Computed values

* tetragonal Zr5BN4 (space group #87), neutral point defect V(N), N-rich conditions: r²SCAN formation energy 3.62 eV